Computed values

We ran transition-state theory on RPBE//r2SCAN+rVV10 on the etch step CF4(g) → CF2 (on 1 Al) + 2 F (each on 1 Al) (CF4 breaking its C-F bond) on (111)-oriented aluminum with a clean surface (1.10 nm² cell) (remark: not checked against measurements) and found that its log10 of the rate of crossing the barrier in s⁻¹ (from the gas at 1 Torr, per free site, 25 °C) is -18.8, its log10 of the rate of crossing the barrier in s⁻¹ (from the gas at 1 Torr, per free site, 250 °C) is -9.1 and its log10 of the rate of crossing the barrier in s⁻¹ (from the gas at 1 Torr, per free site, 600 °C) is -3.7.

We ran DFT-r2SCAN on an O atom (neighbours Ga at 1.83 Å (which has 4 O), Ga at 1.89 Å (5 O), Ga at 1.93 Å (3 O); 3.0 Å from the defect) at an O vacancy (charge 0; the missing O was bonded to 3 Ga; nearest metals Ga at 1.5 Å, Ga at 1.6 Å, Ga at 2.3 Å, Ga at 3.4 Å and Ga at 3.4 Å) in amorphous gallium zinc oxide with an atomic Ga:Zn ratio of 5:1 (remark: not checked against measurements; a learned potential made the glass; with the core hole its sign may differ) and found that its initial-state O 1s binding-energy shift (relative to its element's mean in the defect-free film) is -0.09 eV and its initial-state O 1s binding-energy shift (relative to the same atom without the defect) is -0.46 eV.